{"compound": "BeZn3S4", "space_group": "P-43m", "method": "LDA", "remark": "without LO-TO splitting", "highest zone-center phonon frequency [cm-1]": 522}